Computed values

Within TASK, defect complex of N_O and H near the interface of amorphous HfO<sub>2</sub> on amorphous In<sub>3</sub>GaZn<sub>2</sub>O<sub>8</sub> (within non-crystalline In<sub>3</sub>GaZn<sub>2</sub>O<sub>8</sub>, 0.5 Å from interface no. 1) (remark: one site in one model; one charge is only metastable; the glass itself may hold the carrier; the passivant doesn't stay bonded at the defect; the same calculation in HSE06 missed its lab check) is found to have a (+1/0) charge transition level above the VBM of amorphous In<sub>3</sub>GaZn<sub>2</sub>O<sub>8</sub> of -0.54 eV.

interstitial O near the interface of amorphous Al2O3 on amorphous In3GaZn2O8 (2.7 Å into the amorphous In3GaZn2O8 from interface 1, bonded to 1 In + 1 O + 1 Zn at charge +1, bonded to 2 Ga + 1 In at charge -2) was studied in DFT (r2SCAN) (remark: one site in one model; the glass itself may hold the carrier; the defect moves or rebonds away from this site; not converged with the cell's size; its depth differs with its charge; the same calculation in HSE06 missed its lab check), where its (+1/0) charge transition level above the VBM of amorphous In<sub>3</sub>GaZn<sub>2</sub>O<sub>8</sub> equals 0.49 eV.